Computed values

| Crystal | Space group | Case | Functional | Remark | Electron affinity [eV] |
|---|---|---|---|---|---|
| PtCs2F4Cl2 | I4/mmm | (100) face, 13.9 Å slab | r2SCAN | - | 4.85 |
| CaHgBr2 | R-3m | (11-20) surface, 10.4 Å film | optB88-vdW | - | 2.66 |
| MgPb2Se3 | P-3m1 | (10-10) surface, 3.6 Å film | SG4 | - | 3.73 |
| SnKH | Ama2 | (100) face, 9.3 Å slab | HSE06 | - | 2.69 |
| Mg2ZnO3 | Ama2 | (010) surface, 11.9 Å film | HSE06 | - | 2.87 |
| CdAg2SiS3Te | Cm | (010) face, 3.9 Å slab | HSE06 | - | 3.37 |
| RbSbO2 | C2/c | (001) face, 7.0 Å slab | BEEF-vdW | - | 2.06 |
| Zn3Cd2S4Se | Imm2 | (100) face, 3.9 Å slab | r2SCAN | - | 3.38 |
| InSc2Y3N6 | Cmmm | (010) face, 21.3 Å slab | PBEsol | - | 3.12 |
| ZnHgSSe | Pm | (010) face, 6.0 Å slab | r2SCAN | - | 4.13 |
| VMo2Se5Te | Cm | 2D form, 1-layer | r2SCAN | doubtful | 5.32 |
| BaMgAsF | P4/nmm | (100) surface, 10.9 Å film | HSE06 | - | 2.19 |